{"compound": "Pb4H6Cl10Si4", "space_group": "P-1, triclinic", "system": "under an applied pressure of 4.5 GPa", "method": "rMGGAC", "calculated band gap Eg [eV]": 2.22}
{"compound": "SbB7P6As2", "space_group": "P3m1, trigonal", "method": "PBEsol", "calculated band gap Eg [eV]": 0.00}
{"compound": "lanthanum tin hafnium arsenide LaSnHfAs3", "space_group": "P21/m, monoclinic", "method": "PBEsol", "calculated band gap Eg [eV]": 0.00}
{"compound": "MnFe2PtNi2", "space_group": "P4mm", "system": "+2% biaxial strain in the (001) plane, other dimensions held", "method": "PBEsol+DMFT", "calculated band gap Eg [eV]": 0.00}